hydroxylated (101) face of α-cristobalite SiO2 with 4.9 OH nm⁻² present as single silanols, loss peak (mostly the O-H stretch of OH bonded to Ge) in the infrared difference spectrum (after less before, reacting groups only, field normal to the surface, 20 cm-1 line width) of the step Ge-O-H* + HfCl4 → Ge-O-HfCl3* + HCl (earlier: GeCl4 binds at O-H and loses Cl as HCl, then H2O replaces the grafted group's Cl with OH, releasing HCl (three times)), simulation cell of 1.6 nm² by r2SCAN+rVV10 (remark: such values missed their lab check in r2SCAN+rVV10; the product may have lower forms) → harmonic normal-mode frequency 3801 cm^-1